Calculated properties

We ran RPBE on r²SCAN geometries on K on Ta's site in amorphous Ru37Ta37N26 (mean over sites) (remark: not checked against measurements; a learned potential made the glass; some hops differ from the host atom's; only 2 sites gave a value; sites were chosen for an easy hop of the host's atom) and found that its attractive interaction energy with a neighbouring Ta vacancy (negative if repulsive) is 0.16 eV.